- Hf3Pd2Si3 (Cmcm): PBE volume per atom 16.7 A^3/atom
- CuSbTeSe (P3m1, no. 156): HSE06+D3 volume per atom 24.8 A^3/atom
- KMgP (P4/nmm, no. 129): HSE06 volume per atom 24.9 A^3/atom
- KFe4Nb3O12 (P1): r2SCAN+U volume per atom 12.9 A^3/atom
- Cu3MnSe2S2 (Cmm2, no. 35): r2SCAN volume per atom 20.9 A^3/atom
- Tl2SiTeO6 (P-31c, no. 163): r2SCAN+rVV10 volume per atom 15.9 A^3/atom
- Na6AuTe2F (Fm-3m, no. 225): PBE volume per atom 25.6 A^3/atom
- HSi2O3Cl (R3m): optB86b-vdW volume per atom 17.1 A^3/atom
- Ba3Hf2GeO9 (P63/mmc, no. 194): r2SCANh volume per atom 13.9 A^3/atom
- ErZnF5 (Immm): r2SCAN volume per atom 11.5 A^3/atom
- Cs3MnI5 (I4/mcm, no. 140): r2SCAN+U+rVV10 volume per atom 46.3 A^3/atom
- ZrNiGe (Pnma): PBE volume per atom 15.8 A^3/atom